Crystal & Symmetry & System & Method & Remark & Result \\
\hline
bixbyite In$_2$O$_3$ & Ia-3, no. 206 & $\mathrm{Ag_{In}}$ defect, charge 0, on the In site with 6 O at 2.13 to 2.23 Å, atom: O with 1 Ag at 2.00 Å and 3 In at 2.22 to 2.25 Å, 2.0 Å from the defect & r2SCAN & - & ground-state Bader charge of O -1.10 e; change in O Bader charge relative to the perfect crystal 0.19 e \\
α-cristobalite SiO2(101) with 4.9 single silanols per nm² & - & surface O atom (bonded to H, and to P of the adsorbate; accepting an H bond from O, donating an H bond to O; 1.4 Å above the adsorbate-free surface's top heavy atom) beside reacted PF5 (split into F4HOP (with OH from the slab, with no bond to the surface) and F (on Si)), coverage 0.61 per nm² & r2SCAN on r2SCAN+rVV10 geometries & other products may be lower & Bader charge on O in the ground state -1.41 e; Bader charge on core-ionised O, counting the hole's positive charge -0.85 e \\
NH$_2$/NH-terminated a-Si$_3$N$_4$ (4.3 NH$_2$ nm⁻², 4.3 NH nm⁻²) & - & O atom (bonded to O, and to N of the surface) of intact adsorbed O3, coverage 0.86 per nm² & r2SCAN on r2SCAN+rVV10 geometries & one small patch, and a learned potential made the glass; the surface is metastable, as it has a lower form; at best metastable, as a reacted form is lower & Bader charge on O in the ground state -0.30 e \\
monoclinic HfO$_2$ & - & $\mathrm{N_{O}}$-$\mathrm{H_{i}}$, charge +2, on the O site with 3 Hf at 2.04 to 2.14 Å & r2SCAN & - & Q_O (Bader, single atom at r = 2.8 Å from the defect centre) -1.36 e; avg. Bader charge (3 O sites, 3.0 Å from defect center) -1.31 e; Q_Hf (Bader, single atom at r = 3.2 Å from the defect centre) 2.65 e; Q_O (Bader, single atom at r = 3.2 Å from the defect centre) -1.30 e; Q_Hf (Bader, single atom at r = 3.3 Å from the defect centre) 2.65 e; Q_Hf (Bader, single atom at r = 3.6 Å from the defect centre) 2.65 e \\
InGaZnO$_4$ & P2/m, no. 10 & $\mathrm{Al_{Ga}}$-$\mathrm{F_{i}}$, Ga and Zn ordered in rows, charge -1, atom: O with 1 Ga at 1.81 Å, 1 Al at 1.90 Å, 2 Zn at 2.18 Å and 1 F at 2.27 Å, 1.9 Å from the defect & r2SCAN & - & ground-state Bader charge of O -1.41 e; change in O Bader charge relative to the perfect crystal -0.11 e \\
hydroxylated m-ZrO$_2$(-111) at a bridging OH coverage of 4.5 nm⁻² & - & surface O atom (bonded to 2 H and Zr; donating an H bond to Br; 1.0 Å above the adsorbate-free surface's top heavy atom) beside reacted HBr (split into Br (on Zr) and H (on O)), coverage 0.75 per nm² & r2SCAN on r2SCAN+rVV10 geometries & other products may be lower & Bader charge on O in the ground state -1.33 e; Bader charge on core-ionised O, counting the hole's positive charge -0.89 e \\
(0001) face of hexagonal-phase La$_2$O$_3$ after hydroxylation, with OH at an areal density of 10.0 nm⁻² & - & surface O atom (bonded to H and 2 La, and to Zr of the adsorbate; donating an H bond to O; 0.1 Å above the adsorbate-free surface's top heavy atom) beside the adsorbed product of the step O-H* + ZrCp(NMe2)3 → O-Zr(C5H5)(NMe2)2* + HNMe2, coverage 0.83 per nm² & r2SCAN on r2SCAN+rVV10 geometries & one of several forms of this termination; the surface is metastable, as it has a lower form; the product may have lower forms & Bader charge on O in the ground state -1.34 e \\
HfZrO$_4$ & Pc, no. 7 & $\mathrm{Rh_{Hf}}$ defect, polar orthorhombic phase, Hf and Zr in alternate (001) planes, charge -1, atom: O with 1 Rh at 1.99 Å and 2 Zr at 2.02 to 2.16 Å, 2.0 Å from the defect & r2SCAN & - & ground-state Bader charge of O -1.17 e; change in O Bader charge relative to the perfect crystal 0.15 e \\
gaseous acetylacetone (enol) (Hacac) & - & O atom (bonded to H and C; donating an H bond to O), isolated molecule & r2SCAN on r2SCAN+rVV10 geometries & - & Bader charge on O in the ground state -1.23 e; Bader charge on core-ionised O, counting the hole's positive charge -0.72 e \\
MgO & Fm-3m, no. 225 & $\mathrm{Hf_{Mg}}$ defect, charge +2, atom: O with 1 Hf at 2.08 Å and 5 Mg at 2.17 Å, 2.1 Å from the defect & r2SCAN & - & ground-state Bader charge of O -1.56 e; change in O Bader charge relative to the perfect crystal 0.11 e \\
α-quartz GeO2 & P3121 & P on Ge's site, charge +1, atom: O with 1 P at 1.55 Å and 1 Ge at 1.80 Å, 1.5 Å from the defect & r2SCAN & - & ground-state Bader charge of O -1.45 e; change in O Bader charge relative to the perfect crystal -0.19 e \\
monoclinic HfO$_2$(001) sandwiched between TaN(001) electrodes & - & O atom (bonded to 2 Hf at 1.93 to 2.15 Å and 1 Ta at 2.11 Å; 2.0 Å into the monoclinic HfO2(001) from the electrode's outer plane) in a stack & r2SCAN & one small model of the interface; the stack has a lower, rebuilt form & Bader charge on O in the ground state -1.33 e; screening charge (electrons gained) on the core-hole atom in bands within roughly 1 eV of E$_F$ 0.00 \\
beta-Ga2O3 & C2/m & N on O's site next to a vacancy of O, charge -1, on the O site with 3 Ga at 1.84 to 1.94 Å and the O site with 4 Ga at 1.87 to 2.07 Å & r2SCAN & - & Q_O (Bader, single atom at r = 3.9 Å from the defect centre) -1.31 e; Q_O (Bader, single atom at r = 4.3 Å from the defect centre) -1.30 e; Q_O (Bader, single atom at r = 4.4 Å from the defect centre) -1.30 e \\
AlN(10-10) fully covered with Al-OH and N-H groups (one OH per top Al, one H per top N) & - & surface O atom (bonded to H and Al, and to Hf of the adsorbate; donating an H bond to O; level with the adsorbate-free surface's top heavy atom) beside the adsorbed product of the step O-H* + Hf(NMe2)4 → O-Hf(NMe2)3* + HNMe2, coverage 1.08 per nm² & r2SCAN on r2SCAN+rVV10 geometries & the surface is metastable, as it has a lower form; the product may have lower forms & Bader charge on O in the ground state -1.48 e; Bader charge on core-ionised O, counting the hole's positive charge -0.89 e \\
zincite (ZnO) & - & $\mathrm{Hg_{Zn}}$ defect, charge 0, atom: O with 3 Zn at 1.96 Å and 1 Hg at 2.24 Å, 2.2 Å from the defect & r2SCAN & - & ground-state Bader charge of O -1.20 e; change in O Bader charge relative to the perfect crystal 0.07 e \\
pristine bixbyite-type Y$_2$O$_3$(111) & - & O atom (in C2H3O2; bonded to C, and to Y of the surface) of reacted acetic acid (split into C2H3O2 (on Y) and H (on O)), coverage 0.52 per nm² & r2SCAN on r2SCAN+rVV10 geometries & other products may be lower & Bader charge on O in the ground state -1.28 e; Bader charge on core-ionised O, counting the hole's positive charge -0.73 e; gain in QTAIM electron population of the adsorbate due to the core hole (exaggerates the charge transfer) 0.15 \\
α-Al$_2$O$_3$ & R-3c, no. 167 & $\mathrm{La_{Al}}$-$\mathrm{v_{O}}$, charge 0 & r2SCAN & the vacancy's electrons may be shared out unevenly & Q_O (Bader, single atom at r = 4.5 Å from the defect centre) -1.67 e; Q_O (Bader, single atom at r = 4.9 Å from the defect centre) -1.66 e \\
clean C54-TiSi$_2$(001) slab & - & O atom (bonded to H and C, and to Ti of the surface) of intact adsorbed iPrOH, coverage 0.64 per nm² & r2SCAN on r2SCAN+rVV10 geometries & the thin slab distorts; the surface is metastable, as it has a lower form & Bader charge on O in the ground state -1.30 e; Bader charge on core-ionised O, counting the hole's positive charge -0.89 e; gain in QTAIM electron population of the adsorbate due to the core hole (exaggerates the charge transfer) 0.46 \\
clean NiSi(010) slab (Miller indices referred to the Pnma cell with b shortest) & - & O atom (bonded to Ru, and to Si of the surface; one of 3 alike) of intact adsorbed RuO4, coverage 0.89 per nm² & r2SCAN on r2SCAN+rVV10 geometries & the thin slab distorts; the surface is metastable, as it has a lower form; partly dissociated, with a bond stretched by over 18%; at best metastable, as a reacted form is lower & Bader charge on O in the ground state -1.28 e; Bader charge on core-ionised O, counting the hole's positive charge -0.83 e; gain in QTAIM electron population of the adsorbate due to the core hole (exaggerates the charge transfer) 0.66; peak-to-peak variation of the initial-state oxygen 1s shift among like atoms 0.54 eV \\
one additional O atom incorporated in an amorphous TiSi matrix & - & in one cell, at the highest saddle of the easiest endless path, with nearby atoms Si 1.69, Ti 2.00, Ti 2.06 Å away & r2SCAN & a learned potential made the glass & net Bader charge of the oxygen atom -1.52 e; estimated partial volume per O atom 10.0 Å3; largest displacement magnitude among host atoms (on Si) 0.76 Å \\
(110) surface of molybdenum with a 2×1 superstructure of oxygen in threefold hollows at half-monolayer coverage & - & surface O atom (bonded to 3 Mo, and to Si of the adsorbate; 0.3 Å above the adsorbate-free surface's top heavy atom; one of 2 alike) beside reacted Si2Cl6 (split into Cl4Si2 (on O) and 2 × Cl (on Mo)), coverage 0.89 per nm² & r2SCAN on r2SCAN+rVV10 geometries & other products may be lower & Bader charge on O in the ground state -1.45 e; Bader charge on core-ionised O, counting the hole's positive charge -0.92 e; peak-to-peak variation of the initial-state oxygen 1s shift among like atoms 0.15 eV \\
ZrSiO4 & I41/amd & vacancy of O, charge 0 & r2SCAN & the vacancy's electrons may be shared out unevenly & avg. Bader charge (2 O sites, 3.1 Å from defect center) -1.48 e; Q_Si (Bader, single atom at r = 3.3 Å from the defect centre) 3.19 e; avg. Bader charge (2 O sites, 3.4 Å from defect center) -1.49 e; Q_Si (Bader, single atom at r = 4.0 Å from the defect centre) 3.18 e \\
clean Ge(100)-p(2×2) with buckled dimers & - & O atom (bonded to C, and to Ge of the surface) of intact adsorbed acetic acid, coverage 0.78 per nm² & r2SCAN on r2SCAN+rVV10 geometries & less sure, as electrons probably drifted into a level that the hole pulls down & Bader charge on core-ionised O, counting the hole's positive charge -0.73 e; gain in QTAIM electron population of the adsorbate due to the core hole (exaggerates the charge transfer) 0.25 \\
tetragonal rutile SnO$_2$ & - & $\mathrm{Al_{Sn}}$-$\mathrm{v_{O}}$, charge +1 & r2SCAN & - & avg. Bader charge (4 O sites, 2.1 Å from defect center) -1.38 e; Q_O (Bader, single atom at r = 3.0 Å from the defect centre) -1.41 e; 2-atom average QTAIM charge for the lower-valued of 2 kinds of Sn site 3.2 Å from the defect centre 2.48 e; average Bader charge of 2 Sn atoms 3.2 Å from the defect center (higher-valued of 2 types at that distance) 2.55 e; Q_O (Bader, single atom at r = 3.4 Å from the defect centre) -1.26 e; avg. Bader charge (2 O sites, 3.5 Å from defect center) -1.27 e \\